{"formula": "otherwise H-covered Si(110)", "case": "band of the wag of SiH2 bonded to Ge and Si (one mode per cell) at the reacting site after the step Si2H6(g) → Si2H5* + H* (at two bonded surface atoms (bare Ge and bare Ge)), 1.3 nm² cell", "xc": "r²SCAN+rVV10", "remark": "not checked against measurements; this method's intensities are noisy on Si and Ge, and weak ones by twofold or more; the product may have lower forms", "IIR per cell (E ⊥ surface) [km/mol]": 74}
{"formula": "(101) facet of SiO2 (α-cristobalite) terminated by NH2 at an areal density of 4.9 nm⁻²", "case": "band of the symmetric N-H stretch of weakly hydrogen-bonded NH2 bonded to Si (the higher in wavenumber of 2 such; 3 modes per cell) at the reacting site before the step N-H* + HfCl4 → N-HfCl3* + HCl, cell covering 1.6 square nanometres", "xc": "PBEsol", "remark": "not checked against measurements; one of several forms of this termination", "IIR per cell (E ⊥ surface) [km/mol]": 0.7}